Computed values

formula & symmetry & system & method & result \\
\hline
BBO (BaB$_2$O$_4$) & R3c & +2% strain applied along the [0001] axis & DFT-HSE06 & theoretical smallest valence-to-conduction band gap at the same k-point 6.592 eV \\
Y4S3O4 & Amm2 & at 3 GPa & SevenNet-l3i5 (machine-learned potential) & average volume per atom 16.7 Å3/atom \\